DFT results

We ran HSE06 on LuCd2NbO6 (R3) and found that its calculated smallest direct band-gap energy Eg,dir is 4.08 eV, its theoretical density is 7.41 g/cc and its ΔE vs. competing phases is 45 meV/atom.
We ran HSE06 on orthorhombic CsI₅Tl₄ (Cmmm) and found that its calculated smallest direct band-gap energy Eg,dir is 3.13 eV.